- Y2Zn3 in Cmcm: r2SCAN electrons per atom (filled shells, Y 4d) 2.5, band centre from the Fermi level (filled shells, Y 4d) -1.62 eV, electrons per atom (filled shells, Zn 3d) 9.9, band centre from the Fermi level (filled shells, Zn 3d) -7.21 eV
- Sc3Cu3Ga8 in Immm: r2SCAN electrons per atom (filled shells, Sc 3d) 1.9, band centre from the Fermi level (filled shells, Sc 3d) -2.15 eV, electrons per atom (filled shells, Cu 3d) 9.7, band centre from the Fermi level (filled shells, Cu 3d) -3.75 eV, electrons per atom (filled shells, Ga 4s) 1.0, band centre from the Fermi level (filled shells, Ga 4s) -7.38 eV